Computed values

Compound & Space group & Method & Result & measured \\
\hline
Ca3CTe & Pm-3m & r2SCAN+rVV10 & energy of formation -0.71 eV per atom & - \\
SrAgP & P6$_3$/mmc, #194 & DFT-HSE06 & calculated least direct gap 0.61 eV; density 5.32 g/cm³ & - \\
Si$_3$O$_4$BrCl$_3$ & C2, #5 & DFT-r2SCAN & electronic permittivity by r2SCAN 2.11 & - \\
NiSe2 & P-3m1 & r2SCAN+rVV10 & density 6.64 g/cm³; energy above competing phases 5 meV/atom; cohesive energy 3.78 eV/atom; states at Fermi level 0.43 per eV per atom & NiSe2 (pyrite, Pa-3): density 6.72 g/cm³ (powder, 298 K, pycnometry) \\